DFT results

crystal  symmetry  theory  total magnetic moment per atom [μ_B/atom]
MoOsB4  Pmm2, #25  r²SCAN  0.00
Sc3MgNi4  R-3m, #166  r²SCAN  0.00
AcGe2  Cmmm  r²SCAN  0.00
SnSeS  R3m  HSE06+D3  0.00